Crystal	Space group	Case	Theory	Volume [A^3/atom]
Lu2SiGeS2	P-4m2	-	HSE06	19.4
Ga4PAsSb2	R3m, #160	at 1.5 GPa	SevenNet-l3i5 (machine-learned potential)	25.0
LiAgIn2S4	I-4, #82	-	HSE12s	23.8
Li2HfZn2In	I4/mmm, #139	-	r²SCAN+SOC	16.7
Cd4S3Te	Cm	-1.5% uniaxial strain along [100]	HSEsol+SOC	26.6
ZrSe5	Cmcm, #63	-	r²SCAN+D3(BJ)-ATM	26.5
Li2Ba2ZrSe3S2	C2/m, #12	-	PBEsol	24.3
Ag2HgSnS4	I-42m	-0.5% uniaxial strain along [001]	r²SCAN+SOC	24.6
Y2ZrZn	P4mm	-	MACE-MPA-0 (machine-learned potential)	25.3
Hf3InN	Cmcm, #63	-	HSE06	17.8
LuTaS4	C2/c, #15	+0.5% uniaxial strain along [001]	PBEsol	20.3
Al2Ga3P3Se3	Pm, #6	-	HSE06	22.5